First-principles data

[r2SCAN with the RPA's correction] Ag₂GeS₃ (Cmc2₁), neutral Ag vacancy defect (Vac_Ag): formation energy of a neutral Ag vacancy including the random phase approximation correction = 1.22 eV
[r2SCAN+rVV10 with the RPA's correction] Ag₂Ga₂SeS₃ (C2), neutral Ag vacancy defect (Vac_Ag): formation energy of a neutral Ag vacancy including the random phase approximation correction = 1.12 eV